{"formula": "low quartz (silicon(IV) oxide)", "case": "P substituting for Si next to Ga substituting for Si, charge -1, spin 1/2, about C1 symmetry, nucleus: O with 1 P at 1.60 Å and 1 Si at 1.61 Å, 1.6 Å from the atom with the most spin", "xc": "PBEsol on HSE06 geometries", "remark": "this charge is never the stable one", "isotropic hyperfine interaction with the oxygen-17 nucleus [MHz]": -32.7, "¹⁷O anisotropic HFCC A_aniso (A∥ = A_iso + 2A_aniso) [MHz]": -4.18, "¹⁷O NQCC [MHz]": -7.21, "Voronoi spin population of the atom [electrons]": 0.030}
{"formula": "alpha-quartz germanium(IV) oxide", "case": "F substituting for O, charge 0, spin 1/2, about C1 symmetry, nucleus: O with 2 Ge at 1.75 Å, 3.33 Å from the atom with the most spin", "xc": "DD-PBE0 on HSE06 geometries", "remark": "this charge is never the stable one", "isotropic hyperfine interaction with the oxygen-17 nucleus [MHz]": -9.82, "¹⁷O anisotropic HFCC A_aniso (A∥ = A_iso + 2A_aniso) [MHz]": -0.78, "¹⁷O NQCC [MHz]": -7.70, "Voronoi spin population of the atom [electrons]": 0.012}
{"formula": "indium gallium zinc oxide", "sg": "P2/m, No. 10", "case": "antisite Zn on the Ga sublattice next to Mg substituting for Zn, Ga and Zn ordered in rows, charge 0, spin 1/2, about C1 symmetry, nucleus: O with 1 Mg at 2.00 Å and 3 In at 2.17 to 2.18 Å, 2.85 Å from the atom with the most spin", "xc": "r2SCAN on HSE06 geometries", "remark": "in a test radical the isotropic part was over 25% off the all-electron value", "isotropic hyperfine interaction with the oxygen-17 nucleus [MHz]": -3.22, "¹⁷O anisotropic HFCC A_aniso (A∥ = A_iso + 2A_aniso) [MHz]": -5.03}
{"formula": "α-aluminum(III) oxide", "sg": "R-3c, No. 167", "case": "As substituting for Al, charge +1, spin 1/2, about C3 symmetry, nucleus: O with 3 Al at 1.89 to 2.02 Å and 1 As at 2.00 Å, 2.0 Å from the atom with the most spin, mean of 3 alike", "xc": "r2SCAN on HSE06 geometries", "remark": "this charge is never the stable one; in a test radical the isotropic part was over 25% off the all-electron value", "isotropic hyperfine interaction with the oxygen-17 nucleus [MHz]": -48.0, "¹⁷O anisotropic HFCC A_aniso (A∥ = A_iso + 2A_aniso) [MHz]": -14.0}
{"formula": "cubic Y2O3", "sg": "Ia-3", "case": "F on O's site, charge 0, spin 1/2, about C1 symmetry, nucleus: O with 4 Y at 2.22 to 2.29 Å, 2.22 Å from the atom with the most spin", "xc": "DD-PBE0 on HSE06 geometries", "remark": "this charge is never the stable one", "isotropic hyperfine interaction with the oxygen-17 nucleus [MHz]": -13.1, "¹⁷O anisotropic HFCC A_aniso (A∥ = A_iso + 2A_aniso) [MHz]": -2.98, "¹⁷O NQCC [MHz]": -0.97, "Voronoi spin population of the atom [electrons]": 0.058}
{"formula": "β-Si3N4", "sg": "P63/m", "case": "C on Si's site next to interstitial O, charge -1, spin 1/2, about C1 symmetry, nucleus: O with 1 C at 1.22 Å, part of the defect, 4.3 Å from the atom with the most spin", "xc": "PBEsol on HSE06 geometries", "remark": "this charge is never the stable one", "isotropic hyperfine interaction with the oxygen-17 nucleus [MHz]": 0.10, "¹⁷O anisotropic HFCC A_aniso (A∥ = A_iso + 2A_aniso) [MHz]": -0.09, "¹⁷O NQCC [MHz]": 8.42, "Voronoi spin population of the atom [electrons]": 0.000}
{"formula": "tetragonal SrTiO3", "sg": "I4/mcm", "case": "Cu on Ti's site, charge -2, spin 1/2, about C1 symmetry, nucleus: O with 2 Ti at 1.93 to 2.03 Å and 2 Sr at 2.67 to 2.69 Å, 5.86 Å from the atom with the most spin", "xc": "PBEsol on HSE06 geometries", "remark": "some of the distortion may be the host's own", "isotropic hyperfine interaction with the oxygen-17 nucleus [MHz]": -4.73, "¹⁷O anisotropic HFCC A_aniso (A∥ = A_iso + 2A_aniso) [MHz]": -1.38, "¹⁷O NQCC [MHz]": -0.80, "Voronoi spin population of the atom [electrons]": 0.009}
{"formula": "monoclinic HfO2", "sg": "P21/c", "case": "Au on Hf's site, charge 0, spin 1/2, about C1 symmetry, nucleus: O with 3 Hf at 2.06 to 2.16 Å and 1 O at 2.36 Å, 2.36 Å from the atom with the most spin", "xc": "DD-PBE0 on HSE06 geometries", "remark": "this charge is never the stable one", "isotropic hyperfine interaction with the oxygen-17 nucleus [MHz]": -34.0, "¹⁷O anisotropic HFCC A_aniso (A∥ = A_iso + 2A_aniso) [MHz]": -31.0, "¹⁷O NQCC [MHz]": -2.46, "Voronoi spin population of the atom [electrons]": 0.184}
{"formula": "HfZrO4", "sg": "Pc", "case": "vacancy of O, polar orthorhombic phase, Hf and Zr in alternate (001) planes, charge +1, spin 1/2, on the O site with 1 Hf and 2 Zr at a mean 2.11 Å, about C1 symmetry, nucleus: O with 2 Hf at 2.05 to 2.14 Å and 1 Zr at 2.13 Å, 3.21 Å from the atom with the most spin", "xc": "HSE06", "isotropic hyperfine interaction with the oxygen-17 nucleus [MHz]": -10.4, "¹⁷O anisotropic HFCC A_aniso (A∥ = A_iso + 2A_aniso) [MHz]": -4.02, "¹⁷O NQCC [MHz]": 1.31, "quadrupolar asymmetry parameter ηQ": 0.66, "Voronoi spin population of the atom [electrons]": 0.048, "PAW-sphere s spin population of the atom [electrons]": 0.001}
{"formula": "zinc monoxide", "case": "H interstitial next to the Zn vacancy, charge +1, spin 1, about Cs symmetry, nucleus: O with 3 Zn at 1.93 Å and 1 H at 2.20 Å, 3.34 Å from the atom with the most spin", "xc": "DD-PBE0 on HSE06 geometries", "isotropic hyperfine interaction with the oxygen-17 nucleus [MHz]": -6.11, "¹⁷O anisotropic HFCC A_aniso (A∥ = A_iso + 2A_aniso) [MHz]": -4.49, "¹⁷O NQCC [MHz]": 1.26, "Voronoi spin population of the atom [electrons]": 0.066}
{"formula": "hexagonal lanthanum sesquioxide", "case": "O vacancy, charge -2, spin 1, on the O site with 4 La at a mean 2.39 Å, about C3v symmetry, nucleus: O with 4 La at 2.31 to 2.44 Å, 2.42 Å from the atom with the most spin, mean of 3 alike", "xc": "HSE06", "isotropic hyperfine interaction with the oxygen-17 nucleus [MHz]": -1.53, "¹⁷O anisotropic HFCC A_aniso (A∥ = A_iso + 2A_aniso) [MHz]": -1.74, "¹⁷O NQCC [MHz]": 1.21, "quadrupolar asymmetry parameter ηQ": 0.72, "Voronoi spin population of the atom [electrons]": 0.134, "atomic p spin population ρp (PAW sphere) [electrons]": 0.022}
{"formula": "rutile TiO2", "sg": "P42/mnm", "case": "Al on Ti's site, charge 0, spin 1/2, about C1 symmetry, nucleus: O with 2 Ti at 1.89 to 1.98 Å and 1 Al at 1.94 Å, 2.69 Å from the atom with the most spin", "xc": "HSE06", "isotropic hyperfine interaction with the oxygen-17 nucleus [MHz]": -6.11, "¹⁷O anisotropic HFCC A_aniso (A∥ = A_iso + 2A_aniso) [MHz]": -4.65, "¹⁷O NQCC [MHz]": -1.98, "quadrupolar asymmetry parameter ηQ": 0.88, "Voronoi spin population of the atom [electrons]": 0.025, "PAW-sphere s spin population of the atom [electrons]": 0.001}
{"formula": "MgO", "sg": "Fm-3m", "case": "vacancy of Mg next to a vacancy of Mg, charge -2, spin 1, about D2h symmetry, nucleus: O with 6 Mg at 2.09 to 2.16 Å, 2.68 Å from the atom with the most spin, mean of 2 alike", "xc": "PBEsol on HSE06 geometries", "isotropic hyperfine interaction with the oxygen-17 nucleus [MHz]": -5.95, "¹⁷O anisotropic HFCC A_aniso (A∥ = A_iso + 2A_aniso) [MHz]": -10.1, "¹⁷O NQCC [MHz]": -2.12, "Voronoi spin population of the atom [electrons]": 0.128}
{"formula": "rutile tin(IV) oxide", "case": "Mg substituting for Sn, charge 0, spin 1, about C2v symmetry, nucleus: O with 2 Sn at 2.03 Å and 1 Mg at 2.07 Å, 2.89 Å from the atom with the most spin, mean of 2 alike", "xc": "DD-PBE0 on HSE06 geometries", "isotropic hyperfine interaction with the oxygen-17 nucleus [MHz]": -3.77, "¹⁷O anisotropic HFCC A_aniso (A∥ = A_iso + 2A_aniso) [MHz]": -2.64, "¹⁷O NQCC [MHz]": 5.55, "Voronoi spin population of the atom [electrons]": 0.040}
{"formula": "beta-gallium sesquioxide", "case": "C interstitial, charge +3, spin 1/2, about Cs symmetry, nucleus: O with 1 C at 1.37 Å and 2 Ga at 1.97 to 2.15 Å, 1.37 Å from the atom with the most spin, mean of 2 alike", "xc": "DD-PBE0 on HSE06 geometries", "remark": "this charge is never the stable one", "isotropic hyperfine interaction with the oxygen-17 nucleus [MHz]": -29.7, "¹⁷O anisotropic HFCC A_aniso (A∥ = A_iso + 2A_aniso) [MHz]": -18.2, "Voronoi spin population of the atom [electrons]": 0.096}
{"formula": "sinoite (disilicon dinitride oxide)", "case": "Zn substituting for Si, charge +1, spin 3/2, about C1 symmetry, nucleus: O with 2 Si at 1.61 to 1.64 Å, 3.57 Å from the atom with the most spin", "xc": "HSE06", "remark": "not fully relaxed", "isotropic hyperfine interaction with the oxygen-17 nucleus [MHz]": -4.85, "¹⁷O anisotropic HFCC A_aniso (A∥ = A_iso + 2A_aniso) [MHz]": -1.53, "¹⁷O NQCC [MHz]": -5.08, "quadrupolar asymmetry parameter ηQ": 0.27, "Voronoi spin population of the atom [electrons]": 0.026, "PAW-sphere s spin population of the atom [electrons]": 0.002}
{"formula": "m-zirconium(IV) oxide", "case": "Ti substituting for Zr, charge +1, spin 1/2, about C1 symmetry, nucleus: O with 1 Ti at 2.07 Å and 2 Zr at 2.26 to 2.30 Å, with the most spin", "xc": "DD-PBE0 on HSE06 geometries", "remark": "a lower, rearranged state exists", "isotropic hyperfine interaction with the oxygen-17 nucleus [MHz]": -43.8, "¹⁷O anisotropic HFCC A_aniso (A∥ = A_iso + 2A_aniso) [MHz]": -121, "¹⁷O NQCC [MHz]": -13.7, "Voronoi spin population of the atom [electrons]": 0.820}
{"formula": "bixbyite diindium trioxide", "sg": "Ia-3, No. 206", "case": "Si substituting for In next to N substituting for O, charge +1, spin 1/2, on the In site with 6 O at a mean 2.19 Å, about C1 symmetry, nucleus: O with 4 In at 2.16 to 2.18 Å, 2.77 Å from the atom with the most spin", "xc": "HSE06", "remark": "this charge is never the stable one", "isotropic hyperfine interaction with the oxygen-17 nucleus [MHz]": -8.87, "¹⁷O anisotropic HFCC A_aniso (A∥ = A_iso + 2A_aniso) [MHz]": -4.58, "¹⁷O NQCC [MHz]": 1.13, "quadrupolar asymmetry parameter ηQ": 0.30, "Voronoi spin population of the atom [electrons]": 0.024, "PAW-sphere s spin population of the atom [electrons]": 0.001}